Computed values

Compound & System & Functional & Remark & Result \\
\hline
amorphous In-Ga-O with In:Ga = 1:5 & Ga atom (bonded to 5 O; 3.38 Å from the defect) at an O vacancy holding one H (charge -1; as H on metal; the missing O was bonded to 1 In and 2 Ga; nearest metals Ga at 1.4 Å, Ga at 1.6 Å, In at 2.4 Å, Ga at 2.8 Å and Ga at 3.4 Å) & DFT-r2SCAN & such values missed their lab check; a learned potential made the glass; metals trap two of the electrons, and in HSE06 such forms are almost never as stable as charge +1 & quadrupole coupling C_Q of ⁷¹Ga -16.6 MHz; field-gradient asymmetry η 0.36 \\
Li-Hf codoped zincblende GaN with 12.5% and 25% of the cations replaced, respectively & fully relaxed Ga$_{30}$Hf$_{12}$Li$_{6}$N$_{48}$ supercell, one special quasi-random structure & r2SCAN+rVV10 & not checked against measurements & lattice constant a 4.614 Å \\